crystal	case	functional	remark	segregation energy from a substitutional site in bulk CoSi2 (negative if bound) (most stable site) [eV]
As substituting for Si at the Σ9 (221)[1-10] symmetric tilt grain boundary in fluorite CoSi2	area per solute atom of 1.27 nm²	r²SCAN	not checked against measurements	-0.29